Computed values

A Sn dopant on a P site (Sn(P)) in zinc-blende GaP in F-43m, #216 (spin state with total moment 1 μB for defect charge 0 and 0 μB for defect charge -1) was studied in HSE, where its charge-state transition level (0/-1) referenced to the VBM equals 0.56 eV and its charge-state transition level (0/-1) under the CBM equals 1.70 eV.

Within rev-vdW-DF2, N diffusion in Ir toward the stepped (211) surface (N overlayer of areal density 5.5 nm⁻² (4 atoms per cell), most weakly held atom rising from its optimal site 2.15 to 4.3 Å beneath the surface to its optimal site no more than 2.15 Å beneath it, remainder left adsorbed) (remark: not checked against measurements) is found to have an overall energy barrier without zero-point correction of 1.64 eV, a zero-point energy correction to the barrier of -0.04 eV and a ν0(300 °C) of 9.6e+12 s⁻¹.

(CH3)3CNH2 on CH2CHCHCH2-precovered Mo(110) (1.8 CH2CHCHCH2/nm²) (slab cell with a surface area of 1.12 nm²) was studied in rev-vdW-DF2 (remark: the layer has a lower arrangement that the search missed), where its total net Bader charge summed over the adsorbate atoms equals -0.03 e, its work-function difference between the surface with and without the adsorbate equals -0.67 eV and its highest harmonic wavenumber of the adsorbate equals 3323 cm^-1.

Within GGA-PBEsol, graphene with an adsorbed W_6 cluster (unreacted on the surface) (remark: the same calculation in r2SCAN+rVV10 missed its lab check) is found to have a ΔE(upright or heaped − flat-lying) of -3.52 eV.